DFT results

When hexagonal WS2(0001) on top of orthorhombic BiTaO4(010) is calculated with r²SCAN+rVV10 with HSE06 band edges, the barrier height for holes going from WS2 to BiTaO4 is 0.40 eV and the barrier height for electrons going from BiTaO4 to WS2 is -2.31 eV.